Simulation summary

- ScIn3AlN5 (space group Imm2, #44), +3% equibiaxial strain in (001), other strain components zero: DFT-r2SCAN energy relative to the unstrained structure 24.48 meV per atom, average in-plane normal stress (+ tensile, − compressive) 8.733 GPa
- W2VSe6 (space group C2/m, #12): TASK mean density of states in a window of roughly ±0.2 eV centred on E_F 0.459 states/eV per atom, spin polarization P close to the Fermi level 54.04 %, maximum site-projected spin moment 1.536 Bohr magnetons